FrLiHgS2 (I-4m2), +1.5% shear strain between [110] and [001]; LDA; computed smallest direct gap: 0.929 eV
tetragonal NbNi2Cu (P4/mmm, No. 123); HSE06; elastic constant C13: 167.7 GPa; elastic constant C33: 241.4 GPa; elastic constant C44: 89.77 GPa; Poisson's ratio (Hill average): 0.385; longitudinal speed of sound in a polycrystal: 5.264 km/s; transverse speed of sound in a polycrystal: 2.277 km/s
hexagonal Ti2RuNiAl2 (P-6m2, No. 187); OFR2; volume: 14.1 Å³ per atom
rhombohedral SrAuO2 (R-3m, No. 166); GGA-PBEsol; density of states within about 0.4 eV of the Fermi level: 1.103 states/eV per atom; highest zone-centre vibration of the computed cell: 679.2 cm⁻¹
tetragonal Nb3Mo5 (P-4m2, No. 115); HISS; computed band gap: 0.00 eV
BSi2As (I-42d), +1.5% biaxial strain in the (001) plane; HSE06; strain normal to the (001) plane: -0.967 %
trigonal Ag2AuSn2 (P3m1, No. 156); WC (remark: doubtful: it includes the strain energy of another functional's geometry); formation energy: -0.01 eV per atom
tetragonal HfVPd2Si4 (P4/mmm, No. 123); GGA-PBEsol; lowest optical phonon at the zone centre (negative if imaginary): 68.38 cm⁻¹
SnPt3S8 (C2/m); BEEF-vdW (remark: doubtful: it relaxed to a cell whose proportions differ from the given one's by over 8%); formation energy: -0.40 eV per atom
monoclinic Mg2ScPd2 (C2/m, No. 12); HISS+SOC (remark: doubtful: it relaxed to a cell whose proportions differ from the given one's by over 8%); density of states within about 0.2 eV of the Fermi level: 0.327 states/eV per atom
rhombohedral PbSb2Te4 (R-3m, No. 166); r²SCAN+rVV10; lowest optical phonon at the zone centre (negative if imaginary): 33.08 cm⁻¹
CsKTl2Pb2 (P4mm); LDA; bulk modulus: 17 GPa
hexagonal barium silicide (BaSi2) (P6/mmm, No. 191), -1% strain applied along the [11-20] axis; GGA-PBEsol; density of states within about 0.2 eV of the Fermi level: 0.579 states/eV per atom; mean Fermi velocity: 5.489 10⁵ m/s; energy relative to the unstrained cell: 0.335 meV/atom; uniaxial stress, positive in tension: -0.519 GPa
cubic Ag3SO4F (P-43m, No. 215); HSE06; volume: 14.4 Å³ per atom
Ag3CuCl4 (I-42m), +3.6% biaxial strain in the (100) plane; GFN1-xTB (tight binding); energy relative to the unstrained cell: 4.547 meV/atom; mean in-plane stress, positive in tension: 0.833 GPa
orthorhombic La2PtNiZn4 (Amm2, No. 38), cell parameters taken from La2PtAuZn4; HSE12; density of states within about 0.2 eV of the Fermi level: 0.421 states/eV per atom